Computed values

Q: What does GGA-PBE give for Sc4In2YGaN8 (Immm)?
A: The excess enthalpy over a mechanical mixture of Cmmm Sc2InYN4 and Cmmm Sc2InGaN4 is 13.59 meV per atom.